First-principles data

LAK on r2SCAN geometries gives an In atom (bonded to 6 O; 3.88 Å from the defect) at an O vacancy holding one H (charge +1; as H on metal; the missing O was bonded to 1 Ga and 3 Zn; nearest metals Ga at 1.7 Å, Zn at 2.1 Å, Zn at 2.1 Å, Zn at 2.3 Å and Ga at 3.0 Å) in amorphous oxide with a metal composition of In:Ga:Zn = 1:3:2 (remark: such values missed their lab check, which had only other elements; a learned potential made the glass) a C_Q(¹¹⁵In) of 279 MHz.

r2SCAN on r2SCAN+rVV10 geometries predicts that a surface Al atom (bonded to 6 Ru and 4 Al, and to F and C of the adsorbate; level with the adsorbate-free surface's top heavy atom) beside reacted hexafluorobutadiene (split into 3 × F (on Al and Ru) and C4F3 (on Al and Ru)) on clean RuAl(110) surface (adsorbate coverage of 1.00 per nm²) (remark: other products may be lower) has a Bader atomic charge q(Al) in the electronic ground state of 2.16 e and a Bader atomic charge q(Al) in the core-hole final state, hole charge counted of 1.21 e.

ωB97M-V/SMD//B3LYP-D4 predicts that aqueous Si(CH3)3-OCH2CH3 (before any attack on the bond shown by the dash) has a Wiberg bond order between the central Si and the leaving O of 0.72, a central Si atomic charge (IAO) of 1.59 e, an intrinsic atomic orbital (IAO) charge of the departing oxygen of -0.76 e, a highest occupied orbital eigenvalue ε<sub>H</sub> of -9.865 eV and a lowest unoccupied molecular orbital (LUMO) energy (state may be diffuse) of 1.121 eV.

r2SCAN on HSE06 geometries gives arsenic-site oxygen in ZB GaAs (charge 0, spin 1/2, about C3v symmetry, nucleus: As with 4 Ga at 2.45 to 2.46 Å, 10.08 Å from the atom with the most spin, mean of 3 alike) (remark: this charge is never the stable one; the isotropic part lacks core polarization; in a test radical the isotropic part was over 25% off the all-electron value) a ⁷⁵As isotropic hyperfine coupling constant a<sub>iso</sub> of 10.4 MHz and a ⁷⁵As dipolar hyperfine coupling A<sub>dip</sub> (A∥ = A<sub>iso</sub> + 2A_dip) of -0.28 MHz.

transition-state theory on PBE0-D3(BJ) predicts that the gas-phase reaction SrCp2 + HF → SrCpF + CpH (remark: not checked against measurements; the saddle lies below the separated products; the reactants first form a complex; the barrier from the reactants' complex may be much higher) has a log10(k′/s⁻¹), with k′ the pseudo-first-order rate constant at 100 Pa co-reactant and 400 °C of 6.4.

DLPNO-CCSD(T)/CBS//B3LYP-D4 plus ωB97M-V/SMD solvation gives aqueous-phase H<sub>3</sub>PO<sub>4</sub> attack cleaving the B–O linkage of a B(OH)<sub>2</sub>-OSi(OH)<sub>3</sub> cluster representing borosilicate glass (1 M etchant, 3 more waters treated explicitly, associative channel) (remark: this method missed its lab check) a Gibbs free energy of the reactant complex relative to the separated reactants at 25 °C of 26.2 kJ/mol, a Gibbs free energy change at 25 °C from the separated reactants to transition state 1 (B-O bond-forming step) of 47.0 kJ/mol, a Gibbs free energy of the intermediate (adduct) relative to the separated reactants at 25 °C of 43.4 kJ/mol, a Gibbs energy of the B–O cleavage/H-transfer transition state TS2 at 25 °C relative to the reactants at infinite separation of 62.5 kJ/mol and a free energy of the product complex with respect to the isolated reactants at 25 °C of 30.9 kJ/mol.

r2SCAN meta-GGA gives an O atom (bonded to 2 In and 2 Ga; to 1 In, 2 Ga and 1 Zn without the defect; 3.91 Å from the defect) at interstitial H (charge +1; as a hydroxyl; nearest metals In at 2.3 Å, Zn at 2.4 Å, Zn at 2.4 Å, Ga at 2.7 Å and In at 2.8 Å) in a-InGaZnO<sub>4</sub> (cooling rate 3 K/ps) (remark: not checked against measurements; a learned potential made the glass; includes a lasting rearrangement of the glass; without the cell's charged background, about 0.2 eV higher per unit of positive charge; with the core hole its sign may differ) an O 1s binding energy shift without final-state effects, relative to the O average in the defect-free film of 0.07 eV and an O 1s BE shift (initial state only, same atom, defective minus pristine) of 0.10 eV.

r2SCAN+rVV10//PBE0-D3(BJ) predicts that the gas-phase reaction SiF3CH3 → CH3F + SiF2 (remark: not checked against measurements) has a ΔH<sub>rxn</sub> at 298 K of 427.6 kJ/mol.